First-principles data

NbTa2Mo [F-43m]; SCAN+rVV10; volume 17 Å³ per atom
Br4ICl3 [Imm2]; HSE06+D3(BJ) (remark: doubtful: it relaxed to a cell whose proportions differ from the given one's by over 8%); volume 31 Å³ per atom
SrMgS2O8 [R-3]; SevenNet-0 (machine-learned potential); volume 12 Å³ per atom
ordered Cs₁.₅K₀.₅S [No. 115]; r²SCAN; volume 43 Å³ per atom
MgY2B6 [P6/mmm]; PBEsol; volume 11 Å³ per atom
RbNa₂Ce₃S₆ [No. 12]; PET-OMat-S (machine-learned potential); volume 27 Å³ per atom
Sc₃InO [No. 221]; r²SCAN; volume 18 Å³ per atom
Mg₂Ag₃Sn [No. 12]; PET-MAD-S 1.6 (machine-learned potential); volume 19 Å³ per atom
Ga₄N₃As [No. 156], under uniaxial strain of -1.5% in the [11̄00] direction; PET-MAD-S 1.6 (machine-learned potential); volume 14 Å³ per atom
B5N3PAs [Imm2]; PET-OMAD-S (machine-learned potential); volume 8 Å³ per atom
TaTiSi [No. 139]; MACE-MPA-0 (machine-learned potential); volume 16 Å³ per atom
Sb₃Se₂ [No. 166], biaxially strained by -2.4% in the (0001) plane; LDA; volume 26 Å³ per atom